Computed values

[r2SCAN+rVV10 shifted to the HSE06 gap] TlIn2GaCl4 (P2/m): calculated absorption edge offset above E_g = 0.15 eV, direct optical absorption onset E_onset at 10 μm⁻¹ = 3.10 eV, α at 589 nm (direct transitions only) = 0.53 per μm, ideal solar cell efficiency for a 0.5 μm thick absorber with direct absorption only = 18.6 %
[r2SCAN+U+rVV10 shifted to the HSE06 gap] RbMgFe2Br8 (P1): calculated absorption edge offset above E_g = 0.92 eV, direct optical absorption onset E_onset at 10 μm⁻¹ = 3.20 eV, α at 589 nm (direct transitions only) = 0.00 per μm, ideal solar cell efficiency for a 0.5 μm thick absorber with direct absorption only = 8.6 %
[r2SCAN+rVV10 shifted to the HSE06 gap] Rb2CdNp3S8 (Cm): calculated absorption edge offset above E_g = 0.08 eV, direct optical absorption onset E_onset at 10 μm⁻¹ = 2.89 eV, α at 589 nm (direct transitions only) = 0.00 per μm, ideal solar cell efficiency for a 0.5 μm thick absorber with direct absorption only = 13.4 %
[r2SCAN+U shifted to the HSE06 gap] RaSrCo2O6 (Amm2, No. 38): calculated absorption edge offset above E_g = 0.18 eV, direct optical absorption onset E_onset at 10 μm⁻¹ = 3.09 eV, α at 589 nm (direct transitions only) = 0.00 per μm, ideal solar cell efficiency for a 0.5 μm thick absorber with direct absorption only = 6.4 %